DFT results

Compound & Case & Method & Remark & Initial-state In 1s binding-energy shift (relative to its element's mean in the defect-free film) [eV] & Initial-state In 1s binding-energy shift (relative to the same atom without the defect) [eV] \\
\hline
amorphous-phase InGaZnO$_{4}$ & In atom (bonded to 5 O; 3.78 Å from the defect) at an O vacancy holding one H (charge +1; as H on metal; the missing O was bonded to 2 In and 1 Ga; nearest metals Ga at 1.9 Å, In at 2.1 Å, In at 2.7 Å, In at 3.5 Å and In at 3.6 Å) & DFT-r2SCAN & not checked against measurements; a learned potential made the glass; without the cell's charged background, about 0.2 eV higher per unit of positive charge; with the core hole its sign may differ & 0.28 & 0.08 \\
non-crystalline In–Ga–Zn oxide with [In]:[Ga]:[Zn] = 2:1:1 & In atom (bonded to 5 O; 2.09 Å from the defect) at an O vacancy (charge +2; the missing O was bonded to 3 In and 1 Zn; nearest metals In at 2.1 Å, In at 2.4 Å, Zn at 2.5 Å, In at 2.8 Å and Zn at 3.1 Å) & DFT-r2SCAN & not checked against measurements; a learned potential made the glass; includes a lasting rearrangement of the glass; without the cell's charged background, about 0.2 eV higher per unit of positive charge; with the core hole its sign may differ & -0.19 & -0.14 \\
amorphous-phase In$_{2}$O$_{3}$ & In atom (bonded to 5 O; 3.97 Å from the defect) at interstitial H (charge -1; as a hydroxyl; nearest metals In at 2.6 Å, In at 2.7 Å, In at 2.7 Å, In at 2.8 Å and In at 2.9 Å) & DFT-r2SCAN & not checked against measurements; a learned potential made the glass; it may ionize in a larger cell; metals trap two of the electrons, and in HSE06 such forms are almost never as stable as charge +1; without the cell's charged background, about 0.2 eV higher per unit of positive charge; with the core hole its sign may differ & 0.25 & -0.01 \\
amorphous In-Ga-Zn oxide (In:Ga:Zn = 4:2:3) & In atom (bonded to 6 O; 2.95 Å from the defect) at interstitial H (charge -1; as a hydroxyl; nearest metals Zn at 2.4 Å, In at 2.6 Å, In at 2.6 Å, In at 3.0 Å and In at 3.0 Å) & DFT-r2SCAN & not checked against measurements; a learned potential made the glass; it may ionize in a larger cell; metals trap two of the electrons, and in HSE06 such forms are almost never as stable as charge +1; includes a lasting rearrangement of the glass; without the cell's charged background, about 0.2 eV higher per unit of positive charge; with the core hole its sign may differ & -0.10 & -0.16 \\